Within EAM (force field), Fe$_2$Co$_5$ (space group C2/m) (remark: without LO-TO splitting) is found to have a maximum zone-center phonon frequency (no LO-TO splitting) of 299 cm^-1.
ordered PtGe$_{0.5}$Si$_{0.5}$ (space group Pmn2$_1$) was studied in PET-OMat-S (machine-learned potential) (remark: without LO-TO splitting), where its maximum zone-center phonon frequency (no LO-TO splitting) equals 384 cm^-1.
Within PBEsol, ordered Ta$_{0.5}$Nb$_{0.5}$P (space group Cm) (remark: without LO-TO splitting) is found to have a maximum zone-center phonon frequency (no LO-TO splitting) of 431 cm^-1.
MgSb2 (space group P21/m) was studied in PET-OMat-S (machine-learned potential) (remark: without LO-TO splitting), where its maximum zone-center phonon frequency (no LO-TO splitting) equals 234 cm^-1.